Simulation summary

* 4H-carborundum, C-site Be, k configuration on the C sublattice, M(q = -1) = 1 μ_B, M(q = -2) = 0 μ_B: r2SCAN meta-GGA (remark: the same atoms are lower as another defect) mass-weighted displacement ΔQ between the charge states (-1/-2) 0.97 amu^½ Å, largest displacement of an atom between the charge states (-1/-2) 0.08 Å
* amorphous HfO2 with a surface OH density of 6.7 nm⁻², band of the torsion of OH bonded to Hf (mixed with the bend of OH bonded to two Hf; the higher in wavenumber of 2 such; one mode per cell), supercell cross-section 1.2 nm²: r²SCAN+rVV10 (remark: such values missed their lab check in r2SCAN+rVV10; one small patch, and a learned potential made the glass) harmonic wavenumber 675 cm-1